DFT results

PbSb$_2$Te$_4$, In substitutional on Pb in a sheet, 1 in 4 by MS2 (remark: doubtful: it includes the strain energy of another functional's geometry) → substitution energy 0.45 eV